Calculated properties

C12H8F3N3O (space group P-1) by r²SCAN+rVV10 -> mean electron mass 16.00 m_e
Fe3Sn (space group Pmmn) by r²SCAN -> states at the Fermi level per eV per atom of its element (Fe 3d) 0.47, states at the Fermi level per eV per atom of its element (Sn 5s) 0.050, states at the Fermi level per eV per atom of its element (Sn 5p) 0.30
Sc5Mg4Zr (space group P4/mmm) by r²SCAN -> bulk modulus 54 GPa
Ba5Pd2Sb (space group I4/mcm) by r²SCAN -> magnetisation 0.016 T, spin polarisation at Fermi level 0.0 %
K6NpO6 (space group R-3) by HSE -> calculated least direct gap 4.21 eV
Ra2Ca2Bi2O (space group I4/mmm) by r²SCAN+rVV10 shifted to the HSE06 gap -> calculated onset above band gap 0.02 eV, onset of direct absorption at 10 per μm 2.22 eV, direct absorption at 589 nm 9.3 per μm, efficiency of an ideal solar cell 0.5 μm thick by direct absorption 29.1 %
Ca4P2Te (space group Fd-3m) by r²SCAN+rVV10 -> elastic constant (C11) 44.2 GPa, elastic constant (C12) 36.2 GPa, elastic constant (C44) 15.4 GPa
Nb2RuB2 (space group P4/mnc), Ru-99 Moessbauer spectrometry by r²SCAN -> isomer shift against Ru metal (Ru) -0.04 mm/s, quadrupole coupling (Ru) -0.20 mm/s, field gradient Vzz (Ru) -2.62 ×10²¹ V/m², field gradient's asymmetry (Ru) 0.00